crystal, case, theory, remark, result
B4 zinc oxide, "complex formed by a substitutional nitrogen impurity at the oxygen site and a substitutional silver impurity at the zinc site, charge +2, spin 1, about Cs symmetry, nucleus: Ag with 1 N at 2.13 Å and 2 O at 2.25 Å, part of the defect, 2.13 Å from the atom with the most spin", PBEsol on HSE06 geometries, "transition-metal guests' couplings missed their lab check; the orbital term is left out, and may be large", ¹⁰⁷Ag isotropic hyperfine parameter A_iso -74.9 MHz; anisotropic ¹⁰⁷Ag hyperfine constant b (A_∥ = a + 2b) -4.28 MHz
"bare, unpassivated (110) InP", "Cl atom (in Cl2HSi; bonded to Si; one of 2 alike) of reacted SiHCl3 (split into Cl2HSi (on P) and Cl (on In)), surface coverage 0.68 nm⁻²", PBEsol ΔSCF on r2SCAN+rVV10 geometries, "its lab check passed, but had no case like this; other products may be lower", "Cl 2p3/2 BE (vs. E_vac of the adsorbate-free surface, one-point calibration to experiment) 204.94 eV"